Crystal	Space group	Case	Method	Lowest optical phonon at the zone centre (negative if imaginary) [cm⁻¹]
C2H3AuClN	P21/m	1 GPa	SevenNet-l3i5+D3(BJ) (machine-learned potential)	30.84